Calculated properties

Compound, Space group, Case, Theory, Remark, Result
"amorphous Si3N4, surface groups: 4.3 NH2/nm² + 4.3 NH/nm²", -, "reaction Ru(chd)(CO)3 → Ru(chd)(CO)2* + CO (Ru(chd)(CO)3 = tricarbonyl(1,3-cyclohexadiene)ruthenium) at a full inhibitor layer of acetic acid (bound by AcOH + NH2* → C2H3O2* + NH3; 4.3 per nm²), less one molecule per cell,, lateral cell area: 1.16 nm²", ωB97M-V//r2SCAN+rVV10, not checked against measurements; an unconfirmed saddle; its edge-sharing tetrahedra may be unusually reactive; one patch of a glass that a learned potential made; the slab has a lower form, "energy of the transition state with respect to the separated reactants 0.61 eV; activation barrier from the adsorbed state 1.51 eV; ΔE‡ shift of the TS level by the inhibitor (inhibited − uninhibited, best site on each) -0.15 eV"
a-Ta2O5 (4.7 OH/nm²), -, "tetrakis(dimethylamido)hafnium adsorbed, lateral cell area: 1.27 nm²", r2SCAN+rVV10, not checked against measurements; one patch of a glass that a learned potential made; the slab has a lower form, E_ads of the molecule (negative = bound) -2.21 eV
an intermediate of the gas-phase ligand exchange Ir(Me-amd)(CO)2 + BH3 → IrH(CO)2 + BH2N(C(CH3)(NCH3))(CH3), -, "singlet, with both the old and the new bonds; Me-amd: N,N'-dimethylacetamidinate", PBE0-D3(BJ)//ωB97X-D3(BJ), not checked against measurements, ΔH(298 K) relative to separated reactants -243.6 kJ/mol
ordered Hf0.5Zr0.5O2, Pc, "hafnium-site platinum, total spin moment of 1 μB in the -1 charge state and 0 μB in the -2 charge state, with a metastable structure in the -1 charge state", HSE, -, "generalized coordinate change ΔQ, charge states -1/-2 2.92 amu^½ Å; max. atomic displacement, -1/-2 0.44 angstrom"
gas-phase dissociative ionization e⁻ + NbO(OMe) → Nb(OMe)⁺ + O + 2 e⁻, -, -, PBE0-D3(BJ)//ωB97X-D3(BJ), not checked against measurements, reaction threshold energy from thermochemistry at 0 K 13.44 eV
amorphous phase of In-Ga-Zn-O with 1:1:4 cation stoichiometry, -, "O atom (neighbours Ga at 1.91 Å (which has 4 O), Zn at 1.93 Å (4 O), Zn at 1.95 Å (4 O), Zn at 2.00 Å (3 O)), defect-free, melt-quenched sample 1, broadened by 1 eV, energy scale aligned to the experimental peak of ZnO", LAK with a full core hole on r2SCAN geometries, not checked against measurements; a learned potential made the glass, oxygen K-edge photoabsorption cross section at peak 1 of 4 1.20 Mb; oxygen K-edge photoabsorption cross section at peak 2 of 4 0.88 Mb; O K-edge XANES intensity at the top of peak 3 of 4 (as a cross section) 0.90 Mb; O K-edge XAS peak cross-section (peak 4 of 4) 0.43 Mb
reaction cyclo[CH(SiI)CHCHCHCH]* → cyclo[CH(Si)CHCHCHCH]* + I* on Si-terminated TiSi(210) (axes b < c < a), -, -, rev-vdW-DF2, -, "I–Si distance in the transition state, breaking bond 4.35 angstrom; magnitude of the imaginary vibrational wavenumber at the saddle point, slab kept rigid 30 cm-1; Bader charge on the adsorbate in the transition state (net) -1.72 e; ZPVE correction to the forward barrier height -0.04 eV"
gas-phase dissociative electron attachment e⁻ + SiMe3(dmae) → SiMe3 + dmae⁻, -, dmae: 2-dimethylaminoethoxo, PBE0-D3(BJ)//ωB97X-D3(BJ), not checked against measurements, reaction threshold energy from thermochemistry at 0 K 3.10 eV
clean ruthenium (0001) surface, -, "ordered monolayer of the amine C6H7N (R-NH2 → RNH2*, R = phenyl), 2-molecule cell, 4.54 molecules/nm²", rev-vdW-DF2, this kind of calculation missed its lab check; such tilts were far too large; not every molecule is bonded to the surface, average inclination of the tails to the substrate normal 38.5 degrees
"AlN(0001) with every outermost Al atom capped, 75% by NH2 and 25% by NH3", -, "tricarbonyl(trimethylenemethane)ruthenium adsorbed, lateral cell area: 1.00 nm²", r2SCAN+rVV10, the polar slab has an unscreened field, nearest-neighbour distance from the molecule's O to surface H 2.48 angstrom; total Bader charge of the adsorbed molecule -0.02 e
monoclinic HfO2, P21/c, "F on O's site next to N on O's site, in its lowest form at each charge", DD-r2SCAN, "the supercell may bias an open shell's anisotropy; unreliable, as a carrier is only weakly bound; not checked against measurements", "dΔE_f/dε for (001) in-plane biaxial strain (positive in tension), q = -1, εF = 0 at the VBM -68 meV/%; linear coefficient of E_f(ε) for uniaxial stress in the [100] direction, ε > 0 in tension, charge state -1, εF at the VBM -99 meV/%"
"SiCl3I* → SiCl3* + I* on C49 TiSi2(021) (Si-terminated, a < c < b setting)", -, -, r2SCAN+rVV10//rev-vdW-DF2, not checked against measurements, ΔEr (each adsorbed species calculated separately) -1.60 eV
InGaZnO4 in the amorphous state, -, "O atom (bonded to 1 In, 1 Ga and 1 Zn; 2.63 Å from the defect) at interstitial H (charge -1; as a hydroxyl; nearest metals In at 2.6 Å, Zn at 2.6 Å, Ga at 2.7 Å, In at 2.7 Å and In at 2.7 Å)", HSE06 on r2SCAN geometries, "such values missed their lab check; a learned potential made the glass; metals trap two of the electrons, and in HSE06 such forms are almost never as stable as charge +1; the sign means little, as η is near 1", ¹⁷O QCC (C_Q) -3.51 MHz
reaction IrCp(CO)2(g) + 1/2 CH3CH2OH(g) → Ir(s) + CpH(g) + 1/2 CH3CHO(g) + 2 CO(g), -, -, ωB97M-V with measured sublimation enthalpies, this method missed its lab check, heat of reaction at 298 K (ΔH) 1.08 eV
gaseous RhF2(OH), -, name: difluoro(hydroxo)rhodium, ωB97X-D3(BJ), -, net Hirshfeld charge on the Rh atom 0.68 e; Hirshfeld partial charge on each fluorine atom -0.28 e; charge on the hydroxy group from Hirshfeld population analysis -0.11 e; Hirshfeld Nα − Nβ for the Rh atom 1.48; Hirshfeld spin on each F 0.18; Hirshfeld spin population of the OH ligand 0.17
"silanol-terminated SiO2 (α-cristobalite, (101) face) with 4.9 single ≡Si–OH sites per nm²", -, "N atom (in C6H18HfMgN3O; bonded to 2 C and Hf; one of 2 alike) of the adsorbed product of the step Mg-O-H* + Hf(NMe2)4 → Mg-O-Hf(NMe2)3* + HNMe2 (earlier: MgCp2 binds at O-H and loses Cp as CpH, then H2O replaces the grafted group's Cp with OH, releasing CpH), adsorption density 0.61 nm⁻²", r2SCAN on r2SCAN+rVV10 geometries, the product may have lower forms, "ground-state Bader charge of N -1.32 e; atoms-in-molecules (AIM) charge on N with the core vacancy present and its charge counted -1.20 e; screening electrons gained by the adsorbate with the core hole (Bader count, which overstates charge transfer) 0.05; CLS_max − CLS_min for N 1s over like atoms (initial state) 0.08 eV"